Task: estimate the r2SCAN meta-GGA result for Mn5TiV4 in P4/mmm, No. 123.
Answer: Ti local moment -0.89 Bohr magnetons

Q: What does r2SCAN meta-GGA give for Ba5Rh2Zn5 in C2/m?
A: The mean atomic volume is 30.9 Å³/atom.

Q: What does r2SCAN meta-GGA give for Y2TiPt3Ga4 in P-4m2?
A: The single-crystal elastic constant C11 is 138 GPa, the single-crystal elastic constant C12 is 110 GPa, the single-crystal elastic constant C13 is 124 GPa, the single-crystal elastic constant C33 is 173 GPa, the single-crystal elastic constant C44 is 36.5 GPa and the single-crystal elastic constant C66 is 43.9 GPa.

Task: estimate the r2SCAN+rVV10 result for Cs3Np2PaSe6 in C2/m, No. 12.
Answer: Pa-site μ_spin magnitude (incl. SOC) 1.11 Bohr magnetons and Np-site μ_spin magnitude (incl. SOC) 3.63 Bohr magnetons

Task: estimate the r2SCAN meta-GGA result for B2Ba3N4 in P212121, No. 19.
Answer: single-crystal elastic constant C11 81.6 GPa, single-crystal elastic constant C12 43.7 GPa, single-crystal elastic constant C13 46.7 GPa, single-crystal elastic constant C22 95.9 GPa, single-crystal elastic constant C23 43.3 GPa and single-crystal elastic constant C33 90.2 GPa

Task: estimate the r2SCAN meta-GGA result for cubic O7P2Sn in Pa-3, No. 205.
Answer: occupation n_5s per Sn atom 0.5, centre of gravity of the occupied Sn 5s states with respect to the top of the valence band -8.92 eV, occupation n_5p per Sn atom 0.9, centre of gravity of the occupied Sn 5p states with respect to the top of the valence band -6.03 eV, occupation n_3p per P atom 1.1 and centre of gravity of the occupied P 3p states with respect to the top of the valence band -5.44 eV

Task: estimate the r2SCAN meta-GGA result for Ni2PdSc4Zn in R-3m, No. 166.
Answer: heat of formation -0.54 eV per atom

Task: estimate the r2SCAN+rVV10 result for Rb3K2TlBr6 in C2/m.
Answer: single-crystal elastic constant C44 18.9 GPa, single-crystal elastic constant C55 6.1 GPa, single-crystal elastic constant C66 4.5 GPa, single-crystal elastic constant C15 6.7 GPa, single-crystal elastic constant C25 -3.5 GPa and single-crystal elastic constant C35 -2.9 GPa

Q: What does r2SCAN meta-GGA give for La8Rh2Ru in C2/m, No. 12?
A: The unscreened Drude ħω_p is 2.10 eV, the minimum Drude plasma frequency over polarization directions is 1.89 eV, the lowest plasmon energy is 10.18 eV, the Q_LSP (−ε′/ε″) at 633 nm is 0.28, the fraction of incident sunlight absorbed by an opaque specimen is 40 % and the fraction of daylight transmitted by a 10-nm-thick film is 28 %.

Task: estimate the r2SCAN meta-GGA result for Au6GeSr in R-3m, No. 166.
Answer: bulk modulus 92 GPa

Q: What does r2SCAN meta-GGA give for Ag2Ga3Sn in Cmcm, No. 63?
A: The mean atomic volume is 19.3 Å³/atom.

Q: What does r2SCAN meta-GGA give for Au6Pd3Ti2 in C2/m, No. 12?
A: The wavelength of the reflectance dip is 670 nm and the reflectance R(λ_dip) is 52 %.